First-principles data

At the DFT-PBEsol level, wurtzite SiGe [P63mc] (+2.4% biaxial strain in the (0001) plane) shows a wavenumber of the lowest-lying optical phonon at the Brillouin zone centre (negative if imaginary) of 66.67 cm-1.